Simulation summary

1. junction between Al0.5625Ga0.4375As0.9375P0.0625 and In0.625Al0.3125Ga0.0625P on In0.4375Al0.5625P(001): HSE06 + spin-orbit coupling conduction band offset of the second layer with respect to the first layer -0.0429 eV, valence band offset of the first layer with respect to the second layer 0.257 eV, theoretical energy gap of the first layer 1.96 eV, theoretical energy gap of the second layer 2.18 eV
2. InAs/Zn0.5Cd0.5Se0.6875Te0.3125 on InAs(110): HSE06 + spin-orbit coupling (remark: this method failed a lab check: barrier for electrons) conduction band offset of the second layer with respect to the first layer 0.536 eV
3. junction between Zn0.4375Cd0.5625Se and Cd0.6875Mg0.3125S0.875Se0.125 on Zn0.5Cd0.5Se(001): HSE06 + spin-orbit coupling conduction band offset of the second layer with respect to the first layer 0.189 eV, valence band offset of the first layer with respect to the second layer 0.647 eV, theoretical energy gap of the first layer 1.68 eV, theoretical energy gap of the second layer 2.52 eV
4. junction between In0.5625Al0.4375As0.4375P0.5625 and In0.5Al0.3125Ga0.1875As0.8125P0.1875 on AlP0.375Sb0.625(110): HSE06 + spin-orbit coupling conduction band offset of the second layer with respect to the first layer -0.222 eV, valence band offset of the first layer with respect to the second layer -0.162 eV, theoretical energy gap of the first layer 1.54 eV, theoretical energy gap of the second layer 1.15 eV
5. In0.3125Al0.6875As/In0.75Al0.25As on In0.3125Al0.6875As(110): HSE06 + spin-orbit coupling conduction band offset of the second layer with respect to the first layer -0.563 eV, valence band offset of the first layer with respect to the second layer -0.411 eV, theoretical energy gap of the first layer 1.88 eV, theoretical energy gap of the second layer 0.908 eV
6. junction between MgS0.1875Se0.8125 and InP on InP(110): HSE06 + spin-orbit coupling (remark: this method failed a lab check: barrier for electrons) conduction band offset of the second layer with respect to the first layer -0.759 eV
7. junction between β-In0.25Ga1.75O3 and β-Ga2O3 on β-Al0.5In0.5GaO3(010): a dielectric-dependent hybrid + spin-orbit coupling conduction band offset of the second layer with respect to the first layer 0.166 eV, theoretical energy gap of the first layer 4.71 eV, theoretical energy gap of the second layer 4.80 eV
8. junction between Si0.09375Ge0.90625 and Si on Si(110): HSE06 + spin-orbit coupling conduction band offset of the second layer with respect to the first layer -0.126 eV, valence band offset of the first layer with respect to the second layer 0.985 eV, theoretical energy gap of the first layer 0.263 eV, theoretical energy gap of the second layer 1.12 eV
9. Ge0.875Sn0.125/Si0.5625Ge0.34375Sn0.09375 on Si0.25Ge0.75(001): HSE06 + spin-orbit coupling conduction band offset of the second layer with respect to the first layer -0.114 eV, valence band offset of the first layer with respect to the second layer 0.634 eV, theoretical energy gap of the second layer 0.859 eV
10. junction between Al0.75Ga0.25As and Al0.5Ga0.5As0.875P0.125 on GaAs(001): HSE06 + spin-orbit coupling conduction band offset of the second layer with respect to the first layer 0.0682 eV, valence band offset of the first layer with respect to the second layer -0.101 eV, theoretical energy gap of the first layer 1.96 eV, theoretical energy gap of the second layer 1.93 eV
11. junction between Ge and Al0.6875Ga0.3125P0.625Sb0.375 on Ge(110): HSE06 + spin-orbit coupling (remark: this method failed a lab check: barrier for electrons) conduction band offset of the second layer with respect to the first layer -0.00771 eV
12. junction between In0.0625Al0.5Ga0.4375As and In0.125Ga0.875As on InP(001): HSE06 + spin-orbit coupling conduction band offset of the second layer with respect to the first layer -0.517 eV, valence band offset of the first layer with respect to the second layer -0.262 eV, theoretical energy gap of the first layer 1.40 eV, theoretical energy gap of the second layer 0.616 eV
13. In0.625Al0.375As0.1875P0.8125/In0.75Ga0.25As0.375P0.625 on InP(001): HSE06 + spin-orbit coupling conduction band offset of the second layer with respect to the first layer -0.529 eV, valence band offset of the first layer with respect to the second layer -0.224 eV, theoretical energy gap of the first layer 1.79 eV, theoretical energy gap of the second layer 1.03 eV
14. junction between Zn0.375Cd0.625Se and Cd0.6875Mg0.3125S0.875Se0.125 on InP(001): HSE06 + spin-orbit coupling conduction band offset of the second layer with respect to the first layer 0.226 eV, valence band offset of the first layer with respect to the second layer 0.671 eV, theoretical energy gap of the first layer 1.62 eV, theoretical energy gap of the second layer 2.52 eV
15. junction between In0.5Ga0.5As and In0.5Al0.25Ga0.25As on In0.375Al0.625As(001): HSE06 + spin-orbit coupling conduction band offset of the second layer with respect to the first layer 0.220 eV, valence band offset of the first layer with respect to the second layer 0.133 eV, theoretical energy gap of the first layer 0.703 eV, theoretical energy gap of the second layer 1.06 eV
16. junction between GaAs and In0.4375Ga0.5625As0.25P0.75 on GaAs(001): HSE06 + spin-orbit coupling conduction band offset of the second layer with respect to the first layer 0.0539 eV, valence band offset of the first layer with respect to the second layer 0.290 eV, theoretical energy gap of the first layer 1.30 eV, theoretical energy gap of the second layer 1.65 eV
17. junction between GaAs and In0.3125Al0.25Ga0.4375As0.0625P0.9375 on GaAs(001): HSE06 + spin-orbit coupling conduction band offset of the second layer with respect to the first layer 0.223 eV, valence band offset of the first layer with respect to the second layer 0.512 eV, theoretical energy gap of the first layer 1.30 eV, theoretical energy gap of the second layer 2.04 eV
18. junction between InP and In0.625Ga0.375As on InAs0.125P0.875(001): HSE06 + spin-orbit coupling conduction band offset of the second layer with respect to the first layer -0.384 eV, valence band offset of the first layer with respect to the second layer -0.432 eV, theoretical energy gap of the first layer 1.34 eV, theoretical energy gap of the second layer 0.527 eV
19. junction between In0.0625Ga0.9375As0.1875Sb0.8125 and In0.5Al0.5As0.75Sb0.25 on In0.0625Ga0.9375Sb(001): HSE06 + spin-orbit coupling conduction band offset of the second layer with respect to the first layer 0.0456 eV, valence band offset of the first layer with respect to the second layer 0.511 eV, theoretical energy gap of the first layer 0.290 eV, theoretical energy gap of the second layer 0.847 eV
20. AlN/Al0.125Ga0.875N on GaN(0001): HSE06 + spin-orbit coupling conduction band offset of the second layer with respect to the first layer -1.22 eV, theoretical energy gap of the first layer 5.08 eV, theoretical energy gap of the second layer 3.47 eV
21. junction between In0.3125Al0.125Ga0.5625As and In0.4375Al0.5Ga0.0625P on GaAs(001): HSE06 + spin-orbit coupling conduction band offset of the second layer with respect to the first layer 0.252 eV, valence band offset of the first layer with respect to the second layer 0.822 eV, theoretical energy gap of the first layer 1.09 eV, theoretical energy gap of the second layer 2.16 eV
22. junction between In0.9375Ga0.0625As and In0.8125Al0.1875As0.5625P0.4375 on In0.75Al0.25As(001): HSE06 + spin-orbit coupling conduction band offset of the second layer with respect to the first layer 0.450 eV, valence band offset of the first layer with respect to the second layer 0.293 eV, theoretical energy gap of the first layer 0.333 eV, theoretical energy gap of the second layer 1.08 eV
23. junction between Si0.21875Ge0.78125 and Si0.75Ge0.25 on Si0.9375Ge0.0625(001): HSE06 + spin-orbit coupling conduction band offset of the second layer with respect to the first layer -0.209 eV, valence band offset of the first layer with respect to the second layer 0.555 eV, theoretical energy gap of the first layer 0.619 eV, theoretical energy gap of the second layer 0.964 eV
24. BaZrO3/PbSnO3 on Ba0.5Pb0.5HfO3(001): a dielectric-dependent hybrid + spin-orbit coupling (remark: this method failed a lab check: barrier for electrons) conduction band offset of the second layer with respect to the first layer -1.56 eV
25. junction between AlAs0.1875P0.6875Sb0.125 and In0.0625Al0.9375As on GaAs(110): HSE06 + spin-orbit coupling conduction band offset of the second layer with respect to the first layer 0.218 eV, valence band offset of the first layer with respect to the second layer -0.0223 eV, theoretical energy gap of the first layer 1.70 eV, theoretical energy gap of the second layer 1.90 eV
26. KTaO3/CaZrO3 on CaZrO3(001): a dielectric-dependent hybrid + spin-orbit coupling (remark: this method failed a lab check: barrier for electrons) conduction band offset of the second layer with respect to the first layer 2.10 eV
27. junction between ZnO and Cd0.0625Zn0.9375O on GaN(10−10): HSE06 + spin-orbit coupling conduction band offset of the second layer with respect to the first layer -0.146 eV, theoretical energy gap of the first layer 2.47 eV, theoretical energy gap of the second layer 2.29 eV
28. junction between In0.1875Ga0.8125As and In0.1875Al0.0625Ga0.75As on In0.1875Al0.0625Ga0.75As(001): HSE06 + spin-orbit coupling conduction band offset of the second layer with respect to the first layer 0.0531 eV, valence band offset of the first layer with respect to the second layer 0.0296 eV, theoretical energy gap of the first layer 0.978 eV, theoretical energy gap of the second layer 1.06 eV
29. junction between Si0.6875Ge0.3125 and Si0.15625Ge0.84375 on Si0.5Ge0.5(001): HSE06 + spin-orbit coupling conduction band offset of the second layer with respect to the first layer 0.373 eV, valence band offset of the first layer with respect to the second layer -0.471 eV, theoretical energy gap of the first layer 0.893 eV, theoretical energy gap of the second layer 0.794 eV
30. junction between Si0.625Ge0.375 and Si0.8125Ge0.1875 on Si(001): HSE06 + spin-orbit coupling conduction band offset of the second layer with respect to the first layer -0.0697 eV, valence band offset of the first layer with respect to the second layer 0.194 eV, theoretical energy gap of the first layer 0.856 eV, theoretical energy gap of the second layer 0.980 eV
31. junction between LaAl0.5Sc0.5O3 and Ba0.5Sr0.5Ti0.25Ge0.75O3 on LaGaO3(001): a dielectric-dependent hybrid + spin-orbit coupling (remark: this method failed a lab check: barrier for electrons) conduction band offset of the second layer with respect to the first layer -2.73 eV
32. junction between β-Al1.25In0.25Ga0.5O3 and β-Al0.5Ga1.5O3 on β-Ga2O3(001): a dielectric-dependent hybrid + spin-orbit coupling conduction band offset of the second layer with respect to the first layer -0.285 eV, theoretical energy gap of the first layer 5.92 eV, theoretical energy gap of the second layer 5.39 eV